Computed values

compound  method  remark  adsorption energy from the free atom (negative if bound) [eV]
isolated Fe adatom on fully H-terminated diamond(111), one H per top C atom  HSE06+D3(BJ)//r2SCAN+rVV10  the same calculation in r2SCAN+rVV10 missed its lab check on metal adatoms  -0.193
single manganese adatom on a bare ZrN(100) surface  RPBE  the same calculation in r2SCAN+rVV10 missed its lab check on metal adatoms; the program warned about an electronic state  -1.462
W adatom on Ti(0001)  RPBE  the same calculation in r2SCAN+rVV10 missed its lab check on metal adatoms; functionals disagree on its spin  -5.400
isolated W adatom on W-doped Ru(0001) (25% substitution in the first layer)  RPBE  the same calculation in r2SCAN+rVV10 missed its lab check on metal adatoms; the added element's arrangement is assumed  -6.471
lone Ag atom adsorbed on Ta(110) with both in-plane lattice constants expanded by 3%  PBEsol  the same calculation in r2SCAN+rVV10 missed its lab check on metal adatoms  -3.356
Pb adatom on Ag(111)  PBEsol  the same calculation in r2SCAN+rVV10 missed its lab check on metal adatoms  -3.025
a single S adatom on Nb(110)  RPBE  not checked against measurements  -6.040
single iron adatom on a bare NiAl(110) surface  RPBE  the same calculation in r2SCAN+rVV10 missed its lab check on metal adatoms  -2.882
lone Ta atom adsorbed on Cu(110) with both in-plane lattice constants expanded by 3%  r2SCAN+rVV10  this method missed its lab check on metal adatoms; the adatom is metastable, as it's lower once it enters or rearranges the surface  -5.351
single aluminum adatom on aluminum (111) with molybdenum on a quarter of the top-layer lattice sites  RPBE  the same calculation in r2SCAN+rVV10 missed its lab check on metal adatoms; the added element's arrangement is assumed  -2.502
single W adatom on one pseudomorphic layer of Ru grown on Ir(111)  r2SCAN+rVV10  this method missed its lab check on metal adatoms; the program warned about an electronic state; the added element's arrangement is assumed  -7.406
Rh adatom on Pd(111)  PBEsol  the same calculation in r2SCAN+rVV10 missed its lab check on metal adatoms  -4.362